Computed values

* La2PdAl2 (C2/m): DFT (PBEsol) calculated band gap 0.00 eV
* Zn2PdMg4, (0001)-oriented film, about 7 Å thick (on the ordered crystal's own axes), with Li for the outermost Mg: DFT (PBEsol) calculated band gap 0.00 eV